monoclinic Co$_2$Nb$_4$PdSe$_{12}$(2 0 $\bar{1}$) in C2/m, terminated by Se over Se and Se
functional: r2SCAN+rVV10
displacement of surface selenium atoms away from the middle of the slab: 0.03 angstrom